1. α-quartz GeO2 (P3121), vacancy of Ge next to a vacancy of O, in its lowest form at each charge: HSE06 (remark: the supercell may bias an open shell's anisotropy; not checked against measurements) biaxial strain coefficient of the formation energy ((001) plane, tensile strain positive) in charge state +1, Fermi energy at the valence-band maximum 114 meV/%, strain derivative of the defect formation energy for uniaxial stress along [100] (tensile strain positive), charge state +1, E$_{F}$ at the VBM, minimum over defect orientations -39 meV/%, formation energy change per unit tensile strain under [100] uniaxial stress, highest value over orientations, q = +1, E$_{F}$ at the valence band maximum 157 meV/%